Simulation summary

Within HSE06 hybrid DFT, TaNbS4 (tantalum niobium sulfide) (#6) is found to have a calculated band gap of 0.61 eV. Within r2SCAN meta-GGA, LuSb2O4Cl (#123) is found to have a calculated band gap of 1.31 eV. Fr2RuF6 (P-3m1) was studied in r2SCAN meta-GGA, where its calculated band gap equals 0.67 eV. Within HSE06 hybrid DFT, CmCuZnAs2 (#156) is found to have a calculated band gap of 0.00 eV. Within HSE06 hybrid DFT, SrAu2As4 (strontium gold arsenide) (#70) is found to have a calculated band gap of 0.17 eV. Within HSE06 hybrid DFT, Cu3InTiS4 (copper indium titanium sulfide) (#11) is found to have a calculated band gap of 2.22 eV. Within HSE06 hybrid DFT, Y2CdF8 (yttrium cadmium fluoride) (#12) is found to have a calculated band gap of 7.48 eV. Within r2SCAN meta-GGA, PtNb4S8 (platinum niobium sulfide) (#194) is found to have a calculated band gap of 0.00 eV. Within HSE06 hybrid DFT, BaBiO3 (Imma) is found to have a calculated band gap of 0.00 eV. Within HSE06 hybrid DFT, RbNaAuAs (rubidium sodium gold arsenide) (#11) is found to have a calculated band gap of 1.01 eV. ZnS (zinc sulfide) (#156) was studied in r2SCAN meta-GGA, where its calculated band gap equals 2.71 eV. As measured, ZnS (β, zincblende, F-43m) has a band gap of 3.84 eV. MnV2(PO4)3 (#15) was studied in r²SCAN+U, where its calculated band gap equals 0.00 eV. Within HSE06 hybrid DFT, AgPtO3 (Fd-3m) is found to have a calculated band gap of 0.00 eV. FrH4I3 (#12) was studied in r²SCAN+rVV10, where its calculated band gap equals 1.84 eV. Within r²SCAN+U, SrMn2(PO4)2 (#148) is found to have a calculated band gap of 4.68 eV. Sr2PbSe3 (Immm) was studied in HSE06 hybrid DFT, where its calculated band gap equals 2.56 eV.